{"compound": "orthorhombic InS", "space_group": "Pnnm", "system": "temperature: 600, bands: hse06, carriers: holes, doping: 19", "method": "AMSET without the carriers' screening of phonons (r2SCAN's bands fitted to HSE06's, with spin-orbit coupling)", "μh (AMSET, 600 K) [cm²/Vs]": 15, "AMSET hole mobility along the second-best axis at 600 K [cm²/Vs]": 14, "fraction of hole scattering due to polar phonons in the pure crystal at 600 K [%]": 95, "intrinsic hole–polar-phonon scattering rate at 600 K [per ps]": 173.6, "μh (p = 10¹⁹ cm⁻³, 600 K, AMSET) [cm²/Vs]": 13, "p-type conductivity at p = 10¹⁹ cm⁻³ and 600 K (AMSET) [S/cm]": 21}
{"compound": "FeSi-type OsSi", "system": "temperature: 600, bands: hse06, carriers: holes, doping: 19", "method": "AMSET without the carriers' screening of phonons (r2SCAN's bands fitted to HSE06's, with spin-orbit coupling)", "μh (AMSET, 600 K) [cm²/Vs]": 37, "AMSET hole mobility along the second-best axis at 600 K [cm²/Vs]": 37, "fraction of hole scattering due to polar phonons in the pure crystal at 600 K [%]": 90, "intrinsic hole–polar-phonon scattering rate at 600 K [per ps]": 41.1, "μh (p = 10¹⁹ cm⁻³, 600 K, AMSET) [cm²/Vs]": 32, "p-type conductivity at p = 10¹⁹ cm⁻³ and 600 K (AMSET) [S/cm]": 52}
{"compound": "tetragonal AuAlTe2", "space_group": "I-42d", "system": "temperature: 600, bands: hse06, carriers: holes, doping: 19", "method": "AMSET without the carriers' screening of phonons (r2SCAN's bands fitted to HSE06's, with spin-orbit coupling)", "μh (AMSET, 600 K) [cm²/Vs]": 34, "AMSET hole mobility along the second-best axis at 600 K [cm²/Vs]": 29, "fraction of hole scattering due to polar phonons in the pure crystal at 600 K [%]": 97, "intrinsic hole–polar-phonon scattering rate at 600 K [per ps]": 100.8, "μh (p = 10¹⁹ cm⁻³, 600 K, AMSET) [cm²/Vs]": 29, "p-type conductivity at p = 10¹⁹ cm⁻³ and 600 K (AMSET) [S/cm]": 46}
{"compound": "NaYSnTe3", "space_group": "Imm2", "system": "temperature: 600, bands: hse06, carriers: holes, doping: 19", "method": "AMSET without the carriers' screening of phonons (r2SCAN's bands fitted to HSE06's, with spin-orbit coupling)", "μh (AMSET, 600 K) [cm²/Vs]": 20, "AMSET hole mobility along the second-best axis at 600 K [cm²/Vs]": 9, "fraction of hole scattering due to polar phonons in the pure crystal at 600 K [%]": 96, "intrinsic hole–polar-phonon scattering rate at 600 K [per ps]": 220.2, "μh (p = 10¹⁹ cm⁻³, 600 K, AMSET) [cm²/Vs]": 19, "p-type conductivity at p = 10¹⁹ cm⁻³ and 600 K (AMSET) [S/cm]": 30}
{"compound": "rhombohedral Ba3BiN", "space_group": "R-3m", "system": "temperature: 600, bands: hse06, carriers: holes, doping: 19", "method": "AMSET without the carriers' screening of phonons (r2SCAN's bands fitted to HSE06's, with spin-orbit coupling)", "μh (AMSET, 600 K) [cm²/Vs]": 34, "AMSET hole mobility along the second-best axis at 600 K [cm²/Vs]": 40, "fraction of hole scattering due to polar phonons in the pure crystal at 600 K [%]": 99, "intrinsic hole–polar-phonon scattering rate at 600 K [per ps]": 165.5, "μh (p = 10¹⁹ cm⁻³, 600 K, AMSET) [cm²/Vs]": 32, "p-type conductivity at p = 10¹⁹ cm⁻³ and 600 K (AMSET) [S/cm]": 51}
{"compound": "monoclinic Hg2As3P", "space_group": "P21", "system": "temperature: 600, bands: hse06, carriers: holes, doping: 19", "method": "AMSET without the carriers' screening of phonons (r2SCAN's bands fitted to HSE06's, with spin-orbit coupling)", "μh (AMSET, 600 K) [cm²/Vs]": 30, "AMSET hole mobility along the second-best axis at 600 K [cm²/Vs]": 25, "fraction of hole scattering due to polar phonons in the pure crystal at 600 K [%]": 89, "intrinsic hole–polar-phonon scattering rate at 600 K [per ps]": 90.8, "μh (p = 10¹⁹ cm⁻³, 600 K, AMSET) [cm²/Vs]": 27, "p-type conductivity at p = 10¹⁹ cm⁻³ and 600 K (AMSET) [S/cm]": 43}
{"compound": "tetragonal Cu2ZnSiTe4", "space_group": "I-4", "system": "temperature: 600, bands: hse06, carriers: holes, doping: 19", "method": "AMSET without the carriers' screening of phonons (r2SCAN's bands fitted to HSE06's, with spin-orbit coupling)", "μh (AMSET, 600 K) [cm²/Vs]": 114, "AMSET hole mobility along the second-best axis at 600 K [cm²/Vs]": 109, "fraction of hole scattering due to polar phonons in the pure crystal at 600 K [%]": 88, "intrinsic hole–polar-phonon scattering rate at 600 K [per ps]": 29.8, "μh (p = 10¹⁹ cm⁻³, 600 K, AMSET) [cm²/Vs]": 77, "p-type conductivity at p = 10¹⁹ cm⁻³ and 600 K (AMSET) [S/cm]": 124}
{"compound": "orthorhombic HgAsP", "space_group": "C2221", "system": "temperature: 600, bands: hse06, carriers: holes, doping: 19", "method": "AMSET without the carriers' screening of phonons (r2SCAN's bands fitted to HSE06's, with spin-orbit coupling)", "μh (AMSET, 600 K) [cm²/Vs]": 57, "AMSET hole mobility along the second-best axis at 600 K [cm²/Vs]": 63, "fraction of hole scattering due to polar phonons in the pure crystal at 600 K [%]": 96, "intrinsic hole–polar-phonon scattering rate at 600 K [per ps]": 59.6, "μh (p = 10¹⁹ cm⁻³, 600 K, AMSET) [cm²/Vs]": 45, "p-type conductivity at p = 10¹⁹ cm⁻³ and 600 K (AMSET) [S/cm]": 72}
{"compound": "tetragonal BiCuOSe", "space_group": "P4/nmm", "system": "temperature: 600, bands: hse06, carriers: holes, doping: 19", "method": "AMSET without the carriers' screening of phonons (r2SCAN's bands fitted to HSE06's, with spin-orbit coupling)", "μh (AMSET, 600 K) [cm²/Vs]": 7, "AMSET hole mobility along the second-best axis at 600 K [cm²/Vs]": 9, "fraction of hole scattering due to polar phonons in the pure crystal at 600 K [%]": 98, "intrinsic hole–polar-phonon scattering rate at 600 K [per ps]": 272.3, "μh (p = 10¹⁹ cm⁻³, 600 K, AMSET) [cm²/Vs]": 6, "p-type conductivity at p = 10¹⁹ cm⁻³ and 600 K (AMSET) [S/cm]": 10}
{"compound": "cubic LiZrNiIn", "space_group": "F-43m", "system": "temperature: 600, bands: hse06, carriers: holes, doping: 19", "method": "AMSET without the carriers' screening of phonons (r2SCAN's bands fitted to HSE06's, with spin-orbit coupling)", "μh (AMSET, 600 K) [cm²/Vs]": 42, "AMSET hole mobility along the second-best axis at 600 K [cm²/Vs]": 42, "fraction of hole scattering due to polar phonons in the pure crystal at 600 K [%]": 92, "intrinsic hole–polar-phonon scattering rate at 600 K [per ps]": 49.8, "μh (p = 10¹⁹ cm⁻³, 600 K, AMSET) [cm²/Vs]": 37, "p-type conductivity at p = 10¹⁹ cm⁻³ and 600 K (AMSET) [S/cm]": 60}
{"compound": "monoclinic CdTe3", "space_group": "C2/c", "system": "temperature: 600, bands: hse06, carriers: holes, doping: 19", "method": "AMSET without the carriers' screening of phonons (r2SCAN's bands fitted to HSE06's, with spin-orbit coupling)", "μh (AMSET, 600 K) [cm²/Vs]": 52, "AMSET hole mobility along the second-best axis at 600 K [cm²/Vs]": 47, "fraction of hole scattering due to polar phonons in the pure crystal at 600 K [%]": 93, "intrinsic hole–polar-phonon scattering rate at 600 K [per ps]": 85.3, "μh (p = 10¹⁹ cm⁻³, 600 K, AMSET) [cm²/Vs]": 49, "p-type conductivity at p = 10¹⁹ cm⁻³ and 600 K (AMSET) [S/cm]": 80}
{"compound": "hexagonal CeOBr2", "space_group": "P63/mmc", "method": "AMSET without the carriers' screening of phonons (r2SCAN's bands fitted to HSE06's, with spin-orbit coupling)", "μh (AMSET, 600 K) [cm²/Vs]": 4, "maximum p-type power factor at 600 K from AMSET [μW/(cm K²)]": 4.0, "S (AMSET, p = 10¹⁹ cm⁻³, T = 600 K) [uV/K]": 432, "peak p-type ZT at 600 K with an assumed lattice thermal conductivity": 0.21, "AMSET hole mobility along the second-best axis at 600 K [cm²/Vs]": 4, "intrinsic hole–polar-phonon scattering rate at 600 K [per ps]": 291.5}
{"compound": "cubic YRhTe", "space_group": "F-43m", "system": "temperature: 600, bands: hse06, carriers: holes, doping: 19", "method": "AMSET without the carriers' screening of phonons (r2SCAN's bands fitted to HSE06's, with spin-orbit coupling)", "μh (AMSET, 600 K) [cm²/Vs]": 204, "AMSET hole mobility along the second-best axis at 600 K [cm²/Vs]": 204, "fraction of hole scattering due to polar phonons in the pure crystal at 600 K [%]": 98, "intrinsic hole–polar-phonon scattering rate at 600 K [per ps]": 31.8, "μh (p = 10¹⁹ cm⁻³, 600 K, AMSET) [cm²/Vs]": 149, "p-type conductivity at p = 10¹⁹ cm⁻³ and 600 K (AMSET) [S/cm]": 239}
{"compound": "orthorhombic Ba3SnS", "space_group": "Pnma", "system": "temperature: 600, bands: hse06, carriers: holes, doping: 19", "method": "AMSET without the carriers' screening of phonons (r2SCAN's bands fitted to HSE06's, with spin-orbit coupling)", "μh (AMSET, 600 K) [cm²/Vs]": 1, "AMSET hole mobility along the second-best axis at 600 K [cm²/Vs]": 1, "fraction of hole scattering due to polar phonons in the pure crystal at 600 K [%]": 91, "intrinsic hole–polar-phonon scattering rate at 600 K [per ps]": 383.1, "μh (p = 10¹⁹ cm⁻³, 600 K, AMSET) [cm²/Vs]": 1, "p-type conductivity at p = 10¹⁹ cm⁻³ and 600 K (AMSET) [S/cm]": 2}
{"compound": "triclinic AgCuZn2Au2Si2Te8", "space_group": "P1", "method": "AMSET without the carriers' screening of phonons (r2SCAN's bands fitted to HSE06's, with spin-orbit coupling)", "μh (AMSET, 600 K) [cm²/Vs]": 42, "maximum p-type power factor at 600 K from AMSET [μW/(cm K²)]": 14.3, "S (AMSET, p = 10¹⁹ cm⁻³, T = 600 K) [uV/K]": 338, "peak p-type ZT at 600 K with an assumed lattice thermal conductivity": 0.55, "AMSET hole mobility along the second-best axis at 600 K [cm²/Vs]": 36, "intrinsic hole–polar-phonon scattering rate at 600 K [per ps]": 73.5}
{"compound": "tetragonal HgInAlTe4", "space_group": "I-4", "system": "temperature: 600, bands: hse06, carriers: holes, doping: 19", "method": "AMSET without the carriers' screening of phonons (r2SCAN's bands fitted to HSE06's, with spin-orbit coupling)", "μh (AMSET, 600 K) [cm²/Vs]": 38, "AMSET hole mobility along the second-best axis at 600 K [cm²/Vs]": 43, "fraction of hole scattering due to polar phonons in the pure crystal at 600 K [%]": 95, "intrinsic hole–polar-phonon scattering rate at 600 K [per ps]": 109.4, "μh (p = 10¹⁹ cm⁻³, 600 K, AMSET) [cm²/Vs]": 29, "p-type conductivity at p = 10¹⁹ cm⁻³ and 600 K (AMSET) [S/cm]": 47}
{"compound": "tetragonal Hg3ZnS4", "space_group": "I-42m", "system": "temperature: 600, bands: hse06, carriers: holes, doping: 19", "method": "AMSET without the carriers' screening of phonons (r2SCAN's bands fitted to HSE06's, with spin-orbit coupling)", "μh (AMSET, 600 K) [cm²/Vs]": 8, "AMSET hole mobility along the second-best axis at 600 K [cm²/Vs]": 8, "fraction of hole scattering due to polar phonons in the pure crystal at 600 K [%]": 91, "intrinsic hole–polar-phonon scattering rate at 600 K [per ps]": 255.0, "μh (p = 10¹⁹ cm⁻³, 600 K, AMSET) [cm²/Vs]": 8, "p-type conductivity at p = 10¹⁹ cm⁻³ and 600 K (AMSET) [S/cm]": 12}
{"compound": "tetragonal Zn2AuInTe4", "space_group": "I-42m", "system": "temperature: 600, bands: hse06, carriers: holes, doping: 19", "method": "AMSET without the carriers' screening of phonons (r2SCAN's bands fitted to HSE06's, with spin-orbit coupling)", "μh (AMSET, 600 K) [cm²/Vs]": 49, "AMSET hole mobility along the second-best axis at 600 K [cm²/Vs]": 51, "fraction of hole scattering due to polar phonons in the pure crystal at 600 K [%]": 94, "intrinsic hole–polar-phonon scattering rate at 600 K [per ps]": 67.4, "μh (p = 10¹⁹ cm⁻³, 600 K, AMSET) [cm²/Vs]": 41, "p-type conductivity at p = 10¹⁹ cm⁻³ and 600 K (AMSET) [S/cm]": 65}
{"compound": "monoclinic CuAgP4", "space_group": "P21", "system": "temperature: 600, carriers: holes, doping: 19", "method": "AMSET, without screening, in r2SCAN with spin-orbit coupling", "μh (AMSET, 600 K) [cm²/Vs]": 132, "S (AMSET, p = 10¹⁹ cm⁻³, T = 600 K) [uV/K]": 484, "maximum p-type power factor at 600 K from AMSET [μW/(cm K²)]": 89.9}
{"compound": "Ag2ZnSnS4", "space_group": "I-42m", "method": "AMSET without the carriers' screening of phonons (r2SCAN's bands fitted to HSE06's, with spin-orbit coupling)", "μh (AMSET, 600 K) [cm²/Vs]": 10, "maximum p-type power factor at 600 K from AMSET [μW/(cm K²)]": 9.5, "S (AMSET, p = 10¹⁹ cm⁻³, T = 600 K) [uV/K]": 453, "peak p-type ZT at 600 K with an assumed lattice thermal conductivity": 0.44, "AMSET hole mobility along the second-best axis at 600 K [cm²/Vs]": 9, "intrinsic hole–polar-phonon scattering rate at 600 K [per ps]": 158.2}
{"compound": "tetragonal LaAgSe2", "space_group": "P-421m", "method": "AMSET without the carriers' screening of phonons (r2SCAN's bands fitted to HSE06's, with spin-orbit coupling)", "μh (AMSET, 600 K) [cm²/Vs]": 9, "maximum p-type power factor at 600 K from AMSET [μW/(cm K²)]": 4.8, "S (AMSET, p = 10¹⁹ cm⁻³, T = 600 K) [uV/K]": 343, "peak p-type ZT at 600 K with an assumed lattice thermal conductivity": 0.18, "AMSET hole mobility along the second-best axis at 600 K [cm²/Vs]": 7, "intrinsic hole–polar-phonon scattering rate at 600 K [per ps]": 276.3}
{"compound": "tetragonal AuAlSnTe4", "space_group": "I-4", "system": "temperature: 600, bands: hse06, carriers: holes, doping: 19", "method": "AMSET without the carriers' screening of phonons (r2SCAN's bands fitted to HSE06's, with spin-orbit coupling)", "μh (AMSET, 600 K) [cm²/Vs]": 118, "AMSET hole mobility along the second-best axis at 600 K [cm²/Vs]": 135, "fraction of hole scattering due to polar phonons in the pure crystal at 600 K [%]": 89, "intrinsic hole–polar-phonon scattering rate at 600 K [per ps]": 38.5, "μh (p = 10¹⁹ cm⁻³, 600 K, AMSET) [cm²/Vs]": 79, "p-type conductivity at p = 10¹⁹ cm⁻³ and 600 K (AMSET) [S/cm]": 126}
{"compound": "tetragonal AgHg2AlTe4", "space_group": "I-42m", "system": "temperature: 600, bands: hse06, carriers: holes, doping: 19", "method": "AMSET without the carriers' screening of phonons (r2SCAN's bands fitted to HSE06's, with spin-orbit coupling)", "μh (AMSET, 600 K) [cm²/Vs]": 19, "AMSET hole mobility along the second-best axis at 600 K [cm²/Vs]": 18, "fraction of hole scattering due to polar phonons in the pure crystal at 600 K [%]": 95, "intrinsic hole–polar-phonon scattering rate at 600 K [per ps]": 154.4, "μh (p = 10¹⁹ cm⁻³, 600 K, AMSET) [cm²/Vs]": 18, "p-type conductivity at p = 10¹⁹ cm⁻³ and 600 K (AMSET) [S/cm]": 28}
{"compound": "monoclinic CdZnSbAs", "space_group": "P21/c", "method": "AMSET without the carriers' screening of phonons (r2SCAN's bands fitted to HSE06's, with spin-orbit coupling)", "μh (AMSET, 600 K) [cm²/Vs]": 71, "maximum p-type power factor at 600 K from AMSET [μW/(cm K²)]": 25.6, "S (AMSET, p = 10¹⁹ cm⁻³, T = 600 K) [uV/K]": 335, "peak p-type ZT at 600 K with an assumed lattice thermal conductivity": 0.80, "AMSET hole mobility along the second-best axis at 600 K [cm²/Vs]": 69, "intrinsic hole–polar-phonon scattering rate at 600 K [per ps]": 51.1}
{"compound": "rhombohedral CdAlBiTe", "space_group": "R3m", "system": "temperature: 600, bands: hse06, carriers: holes, doping: 19", "method": "AMSET without the carriers' screening of phonons (r2SCAN's bands fitted to HSE06's, with spin-orbit coupling)", "μh (AMSET, 600 K) [cm²/Vs]": 319, "AMSET hole mobility along the second-best axis at 600 K [cm²/Vs]": 452, "fraction of hole scattering due to polar phonons in the pure crystal at 600 K [%]": 92, "intrinsic hole–polar-phonon scattering rate at 600 K [per ps]": 32.4, "μh (p = 10¹⁹ cm⁻³, 600 K, AMSET) [cm²/Vs]": 164, "p-type conductivity at p = 10¹⁹ cm⁻³ and 600 K (AMSET) [S/cm]": 269}
{"compound": "tetragonal RbIn5Te8", "space_group": "I-4m2", "system": "temperature: 600, bands: hse06, carriers: holes, doping: 19", "method": "AMSET without the carriers' screening of phonons (r2SCAN's bands fitted to HSE06's, with spin-orbit coupling)", "μh (AMSET, 600 K) [cm²/Vs]": 4, "AMSET hole mobility along the second-best axis at 600 K [cm²/Vs]": 5, "fraction of hole scattering due to polar phonons in the pure crystal at 600 K [%]": 94, "intrinsic hole–polar-phonon scattering rate at 600 K [per ps]": 390.5, "μh (p = 10¹⁹ cm⁻³, 600 K, AMSET) [cm²/Vs]": 3, "p-type conductivity at p = 10¹⁹ cm⁻³ and 600 K (AMSET) [S/cm]": 5}
{"compound": "hexagonal CsSnAs", "space_group": "P63mc", "system": "temperature: 600, bands: hse06, carriers: holes, doping: 19", "method": "AMSET without the carriers' screening of phonons (r2SCAN's bands fitted to HSE06's, with spin-orbit coupling)", "μh (AMSET, 600 K) [cm²/Vs]": 51, "AMSET hole mobility along the second-best axis at 600 K [cm²/Vs]": 24, "fraction of hole scattering due to polar phonons in the pure crystal at 600 K [%]": 95, "intrinsic hole–polar-phonon scattering rate at 600 K [per ps]": 88.6, "μh (p = 10¹⁹ cm⁻³, 600 K, AMSET) [cm²/Vs]": 41, "p-type conductivity at p = 10¹⁹ cm⁻³ and 600 K (AMSET) [S/cm]": 66}
{"compound": "rhombohedral Cu3Au3Nb2Se8", "space_group": "R3m", "system": "temperature: 600, bands: hse06, carriers: holes, doping: 19", "method": "AMSET without the carriers' screening of phonons (r2SCAN's bands fitted to HSE06's, with spin-orbit coupling)", "μh (AMSET, 600 K) [cm²/Vs]": 44, "AMSET hole mobility along the second-best axis at 600 K [cm²/Vs]": 47, "fraction of hole scattering due to polar phonons in the pure crystal at 600 K [%]": 88, "intrinsic hole–polar-phonon scattering rate at 600 K [per ps]": 41.4, "μh (p = 10¹⁹ cm⁻³, 600 K, AMSET) [cm²/Vs]": 27, "p-type conductivity at p = 10¹⁹ cm⁻³ and 600 K (AMSET) [S/cm]": 43}
{"compound": "orthorhombic Ba2CeThAs4", "space_group": "Imma", "system": "temperature: 600, bands: hse06, carriers: holes, doping: 19", "method": "AMSET without the carriers' screening of phonons (r2SCAN's bands fitted to HSE06's, with spin-orbit coupling)", "μh (AMSET, 600 K) [cm²/Vs]": 17, "AMSET hole mobility along the second-best axis at 600 K [cm²/Vs]": 20, "fraction of hole scattering due to polar phonons in the pure crystal at 600 K [%]": 96, "intrinsic hole–polar-phonon scattering rate at 600 K [per ps]": 141.2, "μh (p = 10¹⁹ cm⁻³, 600 K, AMSET) [cm²/Vs]": 16, "p-type conductivity at p = 10¹⁹ cm⁻³ and 600 K (AMSET) [S/cm]": 25}
{"compound": "hexagonal SnSb2Te4", "space_group": "P63mc", "system": "temperature: 600, bands: hse06, carriers: holes, doping: 19", "method": "AMSET without the carriers' screening of phonons (r2SCAN's bands fitted to HSE06's, with spin-orbit coupling)", "μh (AMSET, 600 K) [cm²/Vs]": 111, "AMSET hole mobility along the second-best axis at 600 K [cm²/Vs]": 135, "fraction of hole scattering due to polar phonons in the pure crystal at 600 K [%]": 91, "intrinsic hole–polar-phonon scattering rate at 600 K [per ps]": 53.1, "μh (p = 10¹⁹ cm⁻³, 600 K, AMSET) [cm²/Vs]": 90, "p-type conductivity at p = 10¹⁹ cm⁻³ and 600 K (AMSET) [S/cm]": 146}
{"compound": "cubic LiTiPdIn", "space_group": "F-43m", "system": "temperature: 600, bands: hse06, carriers: holes, doping: 19", "method": "AMSET without the carriers' screening of phonons (r2SCAN's bands fitted to HSE06's, with spin-orbit coupling)", "μh (AMSET, 600 K) [cm²/Vs]": 29, "AMSET hole mobility along the second-best axis at 600 K [cm²/Vs]": 29, "fraction of hole scattering due to polar phonons in the pure crystal at 600 K [%]": 90, "intrinsic hole–polar-phonon scattering rate at 600 K [per ps]": 49.6, "μh (p = 10¹⁹ cm⁻³, 600 K, AMSET) [cm²/Vs]": 26, "p-type conductivity at p = 10¹⁹ cm⁻³ and 600 K (AMSET) [S/cm]": 42}
{"compound": "rhombohedral Pb4Te3S", "space_group": "R-3m", "system": "temperature: 600, bands: hse06, carriers: holes, doping: 19", "method": "AMSET without the carriers' screening of phonons (r2SCAN's bands fitted to HSE06's, with spin-orbit coupling)", "μh (AMSET, 600 K) [cm²/Vs]": 112, "AMSET hole mobility along the second-best axis at 600 K [cm²/Vs]": 130, "fraction of hole scattering due to polar phonons in the pure crystal at 600 K [%]": 97, "intrinsic hole–polar-phonon scattering rate at 600 K [per ps]": 107.9, "μh (p = 10¹⁹ cm⁻³, 600 K, AMSET) [cm²/Vs]": 95, "p-type conductivity at p = 10¹⁹ cm⁻³ and 600 K (AMSET) [S/cm]": 154}